DFT (r2SCAN) gives a neutral sulfur-on-sodium antisite defect (SNa) (site 2 of 2) in β-sodium disulfide [P63/mmc] (32-atom host supercell) a M_tot per cell of 1 Bohr magnetons and a maximum site-projected spin moment of 0.215 Bohr magnetons. DFT-PBE gives a neutral manganese vacancy (VMn) in Ruddlesden-Popper Sr2MnO4 (28-atom host supercell) (remark: doubtful) a M_tot per cell of 0.273 Bohr magnetons and a maximum site-projected spin moment of 2.131 Bohr magnetons. DFT (r2SCAN) gives tantalum-site zirconium (ZrTa) in Na2TaNbO6 [R3] (sublattice concentration 1/4) a M_tot per cell of 1 Bohr magnetons and a maximum site-projected spin moment of 0.106 Bohr magnetons. DFT (LDA) predicts that Sn substituting for Al (site 4 of 4) in Al4TeSe2S [P3m1] (under +0.75% of biaxial strain in the (0001) plane (on the ordered crystal's own axes), 6.25% Sn) (remark: doubtful) has a M_tot per cell of 0.000 Bohr magnetons and a maximum site-projected spin moment of 0.000 Bohr magnetons. DFT (LDA) gives hydrogen-site oxygen (OH) (2-fold site) in K2MgH4 [I4/mmm] (5% O doping, +3.6% biaxial strain in the (001) plane) a M_tot per cell of 0.976 Bohr magnetons and a maximum site-projected spin moment of 0.115 Bohr magnetons. vdW-DF-cx predicts that a neutral copper vacancy (VCu) in CuCrO2 (cuprous chromite) [C2/m] (32-atom host supercell) (remark: doubtful: the moment doesn't fit the electron count, so bands are partly filled on this k-mesh) has a M_tot per cell of 0.873 Bohr magnetons and a maximum site-projected spin moment of 2.573 Bohr magnetons. DFT (r2SCAN) gives P substituting for O (3-fold site) in LaSc2RuO6 [R3] (1 in 24) a M_tot per cell of 5 Bohr magnetons and a maximum site-projected spin moment of 0.701 Bohr magnetons. optB88-vdW gives a neutral Sb vacancy (next to 1 Al and 3 In) in InAlSb2 [P3m1] (36-atom cell) (remark: doubtful) a M_tot per cell of 0.012 Bohr magnetons and a maximum site-projected spin moment of 0.001 Bohr magnetons.